Computed values

Crystal  Symmetry  Case  Functional  Remark  Result
Cu1 Hf1 Mg1 Zn1  #216  (110) facet, d_slab = 9.0 Å  HSE06 hybrid DFT  -  electronic density of states near the Fermi level (within about 0.2 eV) 0.395 states/eV per atom
C2 Sb2 Ti3 V1  #156  -  OFR2  -  electronic density of states near the Fermi level (within about 0.2 eV) 0.505 states/eV per atom
Br4 Cl2 Se1 Tl2  #87  (101) facet, d_slab = 11.6 Å  r2SCAN meta-GGA  -  valence band maximum below the vacuum level 6.87 eV
Rh3Ga  Pmmn  (100) surface, 8.7 Å film  HSE06 hybrid DFT  doubtful: it includes the strain energy of another functional's geometry  γ_surf 1.73 J m⁻²